Calculated properties

Q: What does PBEsol give for Zr3GeO8 (space group P-43m)?
A: The static dielectric constant ε_0 is 21.1.

Q: What does HSE06 give for Ga5Mg (space group P-62m, no. 189)?
A: The mean atomic volume is 18.8 Å³/atom.

Task: estimate the PBEsol result for YHfRuIr (space group I4/mmm).
Answer: theoretical band gap 0.00 eV

Task: estimate the PET-MAD-S 1.6 (machine-learned potential) result for Nb (space group Fddd, no. 70) (at 3 GPa) (remark: without LO-TO splitting).
Answer: highest phonon wavenumber at q = 0 (without LO–TO splitting) 205 cm^-1